Calculated properties

Calculations on the (2 1 -1) facet of monoclinic WO<sub>2</sub> with r2SCAN+U yield a γ<sub>surf</sub> of 1.6 J m⁻².
With DFT (r2SCAN), we obtain for SnCu<sub>8</sub> [I4/mmm] (slab: large) (remark: +1.03 eV on another face) a r²SCAN adsorption energy difference ΔE_H* − ΔE_S* of 1.82 eV.
Calculations on In<sub>8</sub>Zn<sub>5</sub>HgPbSe<sub>20</sub> [I-4] with r2SCAN+rVV10 yield a B<sub>0</sub> of 38 GPa.
With DFT (r2SCAN), we obtain for AlAu<sub>6</sub>Se<sub>2</sub> [C2] a net magnetic moment μ of 0.0 μB per atom.